DFT results

According to DFT-PBEsol, CaTiO<sub>3</sub> (perovskite, 8 f.u. cell, 1 Ba in place of Ca, 1 Zr in place of Ti) (single SQS, zero stress, space group P1, pseudocubic axes with a ≤ b ≤ c) (remark: not checked against measurements; the perovskite cell's tilts and polarity may come from its cation order) has a maximum deviation of the cell angles from 90° of 0.2 degrees.